DFT results

We ran r2SCAN on Bi2SrF8 (space group C2/m, #12) (remark: elastically unstable) and found that its stiffness matrix element C44 is 8.5 GPa, its stiffness matrix element C55 is 28.3 GPa, its stiffness matrix element C66 is -24.4 GPa, its stiffness matrix element C15 is 2.2 GPa, its stiffness matrix element C25 is 1.1 GPa and its stiffness matrix element C35 is -11.1 GPa. We ran r2SCAN on KNaCuSi4O10 (space group P-1) and found that its stiffness matrix element C44 is 27.0 GPa, its stiffness matrix element C55 is 24.8 GPa, its stiffness matrix element C66 is 30.2 GPa, its stiffness matrix element C14 is -0.1 GPa, its stiffness matrix element C15 is 2.7 GPa and its stiffness matrix element C16 is -13.3 GPa. We ran r2SCAN on ZnAgAsS3 (space group Cc, #9) and found that its stiffness matrix element C46 is -8.8 GPa. When Sc2Cr4Al3C3 (space group C2/c) is calculated with r2SCAN, the stiffness matrix element C46 is 0.3 GPa. When ZnSr (space group Cmcm, #63) is calculated with r2SCAN, the stiffness matrix element C55 is 13.0 GPa and the stiffness matrix element C66 is 16.8 GPa. When Cu2CoLa2 (space group C2/m, #12) is calculated with r2SCAN, the stiffness matrix element C46 is -4.8 GPa. When Au5Ag (space group Cmmm, #65) is calculated with r2SCAN, the stiffness matrix element C11 is 162 GPa, the stiffness matrix element C12 is 134 GPa, the stiffness matrix element C13 is 141 GPa, the stiffness matrix element C22 is 162 GPa, the stiffness matrix element C23 is 134 GPa and the stiffness matrix element C33 is 164 GPa. When Co2Mg5La4 (space group P2/m, #10) is calculated with r2SCAN, the stiffness matrix element C46 is -0.8 GPa. We ran r2SCAN on Sn3Ti2Zr3 (space group P63/mcm, #193) and found that its stiffness matrix element C11 is 210 GPa, its stiffness matrix element C12 is 113 GPa, its stiffness matrix element C13 is 40.9 GPa, its stiffness matrix element C33 is 240 GPa and its stiffness matrix element C44 is 57.3 GPa. When InCoHf2 (space group C2/m, #12) is calculated with r2SCAN, the stiffness matrix element C46 is -15.2 GPa. We ran r2SCAN on ZrSc2YS4 (space group P2/m, #10) and found that its stiffness matrix element C11 is 183 GPa, its stiffness matrix element C12 is 62.0 GPa, its stiffness matrix element C13 is 91.0 GPa, its stiffness matrix element C22 is 182 GPa, its stiffness matrix element C23 is 90.8 GPa and its stiffness matrix element C33 is 153 GPa. We ran r2SCAN on alpha-KHF2 and found that its stiffness matrix element C11 is 55.6 GPa, its stiffness matrix element C12 is 27.4 GPa, its stiffness matrix element C13 is 17.9 GPa, its stiffness matrix element C33 is 49.9 GPa, its stiffness matrix element C44 is 12.9 GPa and its stiffness matrix element C66 is 24.0 GPa.